Calculated properties

With r2SCAN, we obtain for a Ga atom occupying a Be lattice site (GaBe) (next to 10 Be, 1 Ni and 3 Zn) in Be-Ni-Zn compound Be₆NiZn (space group R3̄m) (1 in 24) (remark: doubtful) a substitution energy of 0.86 eV.

With PBEsol, we obtain for a S atom occupying a Se lattice site (SSe) (site 1 of 2) in Y₅PtSe₄ (yttrium platinum selenide) (space group Fmmm) (1 in 12) a substitution energy of -0.47 eV.

Calculations on a Sn atom occupying a Mg lattice site (SnMg) (next to 2 Cu, 2 La and 8 Mg) in Mg-La-Cu compound Mg₄LaCu (space group P6̄2m) (1 in 24) with PBEsol (remark: doubtful) yield a substitution energy of -1.25 eV.

With HSE06, we obtain for Bi substituting for V (9-fold site) in SrV3O7 (space group Pmmn) (1 in 12) (remark: doubtful: it includes the strain energy of another functional's geometry) a substitution energy of 6.91 eV.

With LDA, we obtain for a Ge atom occupying an O lattice site (GeO) in pyrite-type IrO₂ (1 in 32) (remark: doubtful: it includes the strain energy of another functional's geometry) a substitution energy of 4.79 eV.

Calculations on V substituting for Mn in Mn2Ga5 (space group P4/mbm) (1 in 12) with PBEsol yield a substitution energy of -0.19 eV.

Calculations on a Zn atom occupying a Sn lattice site (ZnSn) in NiAs-type PtSn (1 in 24) with r2SCAN yield a substitution energy of 0.42 eV.

Calculations on a Ge atom occupying a Bi lattice site (GeBi) (site 1 of 2) in Ni-In-Bi compound Ni₂InBi (space group P6̄m2) (1 in 9) with r2SCAN+SOC (remark: doubtful: it includes the strain energy of another functional's geometry) yield a substitution energy of -0.55 eV.

With r2SCAN+rVV10, we obtain for a Ti atom occupying a Ni lattice site (TiNi) in 2H-BaNiO₃ (space group P6₃/mmc) (1 in 6) a substitution energy of -6.55 eV.

With r2SCAN, we obtain for a Cu atom occupying a Mn lattice site (CuMn) (5-fold site) in Mn₄N₃ (manganese nitride) (space group I4/mmm) (1 in 20) a substitution energy of 1.89 eV.

Calculations on a Cs atom occupying a Ba lattice site (CsBa) in BaMgLaRuO₆ (space group I4̄) (1 in 4) with HSE06 (remark: not the ground state; doubtful: it includes the strain energy of another functional's geometry) yield a substitution energy of 6.43 eV.

Calculations on an Al atom occupying a Hg lattice site (AlHg) (site 3 of 4) in Mg₂Hg₄Se₃Te₃ (space group P1) (1 in 12) with HSE06 (remark: doubtful: it includes the strain energy of another functional's geometry) yield a substitution energy of -0.35 eV.